Calculated properties

formula  symmetry  functional  E − E(I-42m ordering) [meV/atom]
ordered Mg$_{0.25}$Cd$_{0.75}$Te  Pc, No. 7  r²SCAN  -0.115